1. Ba3P2O2S6 (space group #164): r2SCAN+rVV10 effective mass of electrons 0.51 m_0
2. YInSc3N5 (space group #44): PBEsol effective mass of electrons 0.29 m_0
3. ordered Mg0.25Cd0.5Hg0.25Te (space group #38): PBEsol effective mass of electrons 0.04 m_0
4. BaZrAsPO8 (space group Cm): r2SCAN+rVV10 (remark: doubtful) effective mass of electrons 1.70 m_0